{"compound": "monoclinic HfO2(-111) hydroxylated to 2.3 bridged and 2.3 terminal OH groups/nm²", "system": "C atom (in C3H8AlO2; bonded to 3 H and C; one of 2 alike) of the adsorbed product of the step O-AlMe(OiPr)* + H2O → O-Al(OH)(OiPr)* + CH4 (earlier: AlMe2(OiPr) monomer binds at O-H and loses Me as CH4), at a coverage of 0.76/nm²", "method": "r²SCAN ΔSCF on r²SCAN+rVV10 geometries", "remark": "its lab check passed, but had no case like this; the product may have lower forms", "core-level C 1s binding energy (from the vacuum level of the adsorbate-free surface, calibrated to one measured line) [eV]": 289.78}
{"compound": "adsorbate-free Co (0001) facet", "system": "surface Co atom (bonded to 9 Co, and to N of the adsorbate; 0.2 Å above the adsorbate-free surface's top heavy atom; one of 2 alike) beside the adsorbed product of the step SiH3(NiPr2) → SiH3* + NiPr2*, at a coverage of 1.19/nm²", "method": "r²SCAN on r²SCAN+rVV10 geometries", "remark": "the product may have lower forms", "Bader charge of Co (ground state) [e]": 0.20, "Bader charge of Co (with the core hole, counting its charge) [e]": 0.07, "local spin moment of Co (ground state) [μB]": 1.88, "local spin moment of Co (with the core hole) [μB]": 0.55}
{"compound": "CH3C(CH2)C(CH3)CH3 adsorbed on the Al/Ru-terminated RuAl(110) surface", "method": "rev-vdW-DF2", "remark": "this method missed its lab check", "formation energy (against CH4(g) and H2(g)) [eV]": 3.38}
{"compound": "molybdenum disilicide", "space_group": "I4/mmm, no. 139", "system": "free-standing (110) slab, 1.13 nm thick,, slab of 5 atomic layers, ordered Cl adlayer (5.6 atoms/nm²) on the top surface", "method": "PBEsol on rescaled r²SCAN geometries", "remark": "not checked against measurements", "adsorption energy per Cl atom (against ½ Cl2, negative if bound, without zero-point energy) [eV]": -2.00}